Calculated properties

Within DD-PBE0 on HSE06 geometries, a vanadium substitutional on hafnium in monoclinic HfO$_2$ (charge -1, spin 1, about C1 symmetry, nucleus: Hf with 7 O at 2.07 to 2.26 Å, 3.39 Å from the atom with the most spin, mean of 2 alike) (remark: hardly checked against measurements for such a metal; the isotropic part lacks core polarization) is found to have a Hf-177 isotropic HFCC of 3.51 MHz and a ¹⁷⁷Hf dipolar HFC A$_{dip}$ (A∥ = A$_{iso}$ + 2A_dip) of 0.17 MHz. Within DD-PBE0 on HSE06 geometries, the $\mathrm{N_{O}}$-$\mathrm{N_{O}}$ complex in ordered Hf$_{0.5}$Zr$_{0.5}$O$_2$ (Pc, No. 7) (polar orthorhombic phase, Hf and Zr in alternate (001) planes, charge +1, spin 1/2, on the O site with 1 Hf and 2 Zr at a mean 2.11 Å and the O site with 1 Hf and 2 Zr at a mean 2.11 Å, about C1 symmetry, nucleus: Hf with 6 O at 2.05 to 2.23 Å and 2 N at 2.16 to 2.90 Å, 2.16 Å from the atom with the most spin) (remark: the isotropic part lacks core polarization) is found to have a Hf-177 isotropic HFCC of -4.99 MHz and a ¹⁷⁷Hf dipolar HFC A$_{dip}$ (A∥ = A$_{iso}$ + 2A_dip) of 0.74 MHz. Within r²SCAN on HSE06 geometries, Al on Si's site next to La on Hf's site in HfSiO4 (I41/amd) (charge -1, spin 1/2, about C1 symmetry, nucleus: Hf with 8 O at 2.05 to 2.30 Å, 2.05 Å from the atom with the most spin) (remark: the isotropic part lacks core polarization) is found to have a Hf-177 isotropic HFCC of -17.7 MHz and a ¹⁷⁷Hf dipolar HFC A$_{dip}$ (A∥ = A$_{iso}$ + 2A_dip) of 0.28 MHz.